DFT results

With PBEsol ΔSCF on r2SCAN geometries, we obtain for a defect pair of Sn incorporated on the Hf sublattice and an O self-interstitial in m-hafnium oxide (charge -2, atom: Hf with 8 O at 2.05 to 2.37 Å, 2.1 Å from the defect) (remark: such values missed their lab check, which had only other elements; the frozen core may make Hf's shifts 10 to 20% too large) a Hf 4f core-level shift relative to the perfect crystal of -0.62 eV.
Calculations on the reaction HfI* + F* + SiI4(g) → HfI2* + SiFI3(g) at a top Hf atom (originally bonded to 6 F) on HfF4(100) (1.52 nm² cell) with ωB97M-V//r2SCAN+rVV10 (remark: not checked against measurements; a state may be metastable) yield a reaction energy of the ligand uptake step of -0.18 eV.
With B2GP-PLYP-D3(BJ)//ωB97X-D3(BJ), we obtain for e + CH3CF3 → F + CH3CF2+ + 2e (dissociative ionization, gas phase) (parent molecule: 1,1,1-trifluoroethane) (remark: this method's mean absolute error is over its lab check's limit) a thermodynamic threshold (T = 0 K) of 13.08 eV.
With r2SCAN+rVV10, we obtain for a short-circuited metal-ferroelectric-metal capacitor of P4mm BaTiO3(001) with SrO-terminated SrRuO3(001) as the metal (25 cation planes thick, ending in TiO2, cubic perovskite SrRuO3 strained to fit the film, abrupt single-domain model, at the interface that the polarization points away from) (remark: not checked against measurements) a number of contacts per unit area between film Ti and electrode O atoms of 6.4 per nm², a minimum distance between Ti in the film and O in the electrode of 2.00 Å, an average Ti–O contact length (Ti in the film, O in the electrode) of 2.00 Å, a number of contacts per unit area between film O and electrode Sr atoms of 25.4 per nm², a minimum distance between O in the film and Sr in the electrode of 2.68 Å and an average O–Sr contact length (O in the film, Sr in the electrode) of 2.68 Å.